| Formula | Space group | Method | Net moment [μB/atom] |
|---|---|---|---|
| cubic Ti3Fe20B6 | Fm-3m | r2SCAN | 1.5 |
| orthorhombic vanadium(III) oxyfluoride | Pnma | r²SCAN+U | 0.7 |
| tetragonal RbBaNpO4 | I4mm | r²SCAN+U | 0.0 |
| orthorhombic Ti2CoB2 | Cmmm | r2SCAN | 0.2 |
| hexagonal Y10Sn3Te3 | P-62m | r2SCAN | 0.2 |
| hexagonal Mn4ZnAlC2 | P-6m2 | r2SCAN | 0.0 |
| cubic Ba2MnTaS6 | Fm-3m | r2SCAN | 0.0 |
| trigonal RbTlPuF6 | P-31c | r2SCAN | 0.4 |
| tetragonal FeCo2Pt9 | P4/mmm | r2SCAN | 0.9 |
| Na4UPu3Se8 | R-3m | r²SCAN+rVV10 | 1.1 |
| Na3PaCl7 | Cm | r²SCAN+rVV10 | 0.1 |
| trigonal AgNiIrF6 | P-31c | r²SCAN+U | 0.0 |
| CaPuCl6 | R-3 | r²SCAN+rVV10 | 0.5 |
| orthorhombic FeRuRh4 | Pmmm | r2SCAN | 0.0 |
| trigonal Cs3TlCr2Br9 | P-3m1 | r²SCAN+U+rVV10 | 0.0 |
| YSc5Ni2 | Cmcm | r2SCAN | 0.0 |